[DFT-LDA] SrIrCoB2 (strontium iridium cobalt boride) in I-4m2, (100) facet, 7.5 Å film (remark: doubtful): near-Fermi-level density of states (DOS, window half-width ≈ 0.2 eV) = 0.415 states/eV per atom
[r2SCAN meta-GGA] Ca-Mg compound Ca4Mg in P-42_1c, (001) facet, 15.4 Å film (remark: doubtful): near-Fermi-level density of states (DOS, window half-width ≈ 0.2 eV) = 1.084 states/eV per atom
[DFT (PBEsol)] Ta-Mn-Fe compound Ta2MnFe in P4/mmm: near-Fermi-level density of states (DOS, window half-width ≈ 0.2 eV) = 0.657 states/eV per atom, Fermi velocity averaged over the Fermi surface = 3.692 10⁵ m/s, spin polarization near the Fermi level = 57.99 %, Voigt–Reuss–Hill shear modulus = 93.37 GPa, aggregate Young's modulus Y (VRH) = 249.2 GPa, elastic stiffness coefficient c11 = 420.8 GPa
[DFT (PBEsol)] Mn-Fe-Ni compound MnFe4Ni5 in P4/m, (110) facet, 7.8 Å film: near-Fermi-level density of states (DOS, window half-width ≈ 0.2 eV) = 0.990 states/eV per atom, spin polarization near the Fermi level = -30.22 %, highest spin magnetic moment among all atomic sites = 3.108 Bohr magnetons
[rev-vdW-DF2] SiTe in R-3m, free-standing 2D crystal, 1 layer: near-Fermi-level density of states (DOS, window half-width ≈ 0.2 eV) = 0.170 states/eV per atom
[SCAN+rVV10] NaMoF6 in Fm-3m, (001) surface, 12.5 Å film (remark: doubtful: the run may have ended in a false, metastable or unconverged electronic or spin state): near-Fermi-level density of states (DOS, window half-width ≈ 0.2 eV) = 0.355 states/eV per atom, spin polarization near the Fermi level = 100 %, highest spin magnetic moment among all atomic sites = 0.921 Bohr magnetons
[GAM] Sc-Ni-Al compound ScNiAl2 in Cmcm: near-Fermi-level density of states (DOS, window half-width ≈ 0.2 eV) = 0.419 states/eV per atom
[r2SCAN meta-GGA] Sc-Ru-Rh compound Sc5Ru4Rh in P4/mmm, (110) facet, 6.7 Å film: near-Fermi-level density of states (DOS, window half-width ≈ 0.2 eV) = 0.940 states/eV per atom
[TM] Sc4AsTe4 in C2/m: near-Fermi-level density of states (DOS, window half-width ≈ 0.2 eV) = 0.334 states/eV per atom
[r2SCAN+SOC] MoAs2 (molybdenum arsenide) in C2/m, (110) facet, 9.1 Å film: near-Fermi-level density of states (DOS, window half-width ≈ 0.2 eV) = 0.574 states/eV per atom
[HISS] Pt-Ag compound Pt4Ag, (101) surface slab, about 10 Å thick ({531} on the underlying cubic axes), with Rh for the outermost Pt: near-Fermi-level density of states (DOS, window half-width ≈ 0.2 eV) = 0.365 states/eV per atom, spin polarization near the Fermi level = -37.53 %
[HSE06 hybrid DFT] La4Ag3Sn in I4/mmm, (100) surface, 8.1 Å film: near-Fermi-level density of states (DOS, window half-width ≈ 0.2 eV) = 0.756 states/eV per atom
[DFT (PBEsol)] ZrPtGe (zirconium platinum germanide) in Pnma, (010) facet, 5.9 Å film: near-Fermi-level density of states (DOS, window half-width ≈ 0.2 eV) = 0.821 states/eV per atom
[AM05] Sc-Pd-Ga compound Sc2Pd2Ga in Immm: near-Fermi-level density of states (DOS, window half-width ≈ 0.2 eV) = 0.674 states/eV per atom
[r2SCAN meta-GGA] Ca, (0001) surface slab, about 13 Å thick, with Sr for the outermost Ca: near-Fermi-level density of states (DOS, window half-width ≈ 0.2 eV) = 1.189 states/eV per atom
[optB88-vdW] Zr4GeC2As, (11-20) surface slab, about 8 Å thick: near-Fermi-level density of states (DOS, window half-width ≈ 0.2 eV) = 0.411 states/eV per atom
[r2SCAN meta-GGA] Ca2Pd2Bi, (100) film, about 8 Å thick (on the ordered crystal's own axes), with Sr for the outermost Ca (remark: doubtful): near-Fermi-level density of states (DOS, window half-width ≈ 0.2 eV) = 0.327 states/eV per atom
[r2SCAN+rVV10] Zr-Al-Pb compound Zr5AlPb2 in I4/mcm, (101) facet, 12.3 Å film: near-Fermi-level density of states (DOS, window half-width ≈ 0.2 eV) = 0.955 states/eV per atom
[r2SCAN meta-GGA] Mg2Y3Au2AgIn(110) slab in Amm2, 7.7 Å film: near-Fermi-level density of states (DOS, window half-width ≈ 0.2 eV) = 0.717 states/eV per atom
[r2SCAN meta-GGA] Ba-Sr-In compound BaSrIn, (110) surface slab, about 14 Å thick, with La for the outermost Ba: near-Fermi-level density of states (DOS, window half-width ≈ 0.2 eV) = 1.248 states/eV per atom
[HISS] BaIn4Sb2 in C2/m, (010) surface, 12.7 Å film: near-Fermi-level density of states (DOS, window half-width ≈ 0.2 eV) = 0.291 states/eV per atom
[MS-PBEl] LaY2In6 in P6/mmm (remark: doubtful): near-Fermi-level density of states (DOS, window half-width ≈ 0.2 eV) = 0.420 states/eV per atom
[HSE06 hybrid DFT] Sc2NiAl4Si2 in I4/mmm: near-Fermi-level density of states (DOS, window half-width ≈ 0.2 eV) = 0.292 states/eV per atom
[rVV10] Mg-La-Y compound MgLaY, (100) surface slab, about 8 Å thick, with Zn for the outermost Mg: near-Fermi-level density of states (DOS, window half-width ≈ 0.2 eV) = 1.587 states/eV per atom